With PBEsol (partly with r²SCAN force constants) + T-matrix and Boltzmann transport, we obtain for H replacing C in 4H-silicon carbide in P63mc, No. 186 (4H polytype, quasi-cubic (k) C site, q = -1, H displaced off the site, no free-carrier scattering, 1×10²⁰ cm⁻³, 300 K, RTA) (remark: the same calculation in r2SCAN missed its lab check on dopants that give free carriers; the defect's scattering is probably a little low; from a small supercell, whose images affect the defect strongly; rough, as a distortion around the defect is nearly unstable) a frequency at which the cumulative κL reaches 50% of its total of 4.1 THz and a MFP at the 50% point of the phonon thermal conductivity accumulation function of 110 nm.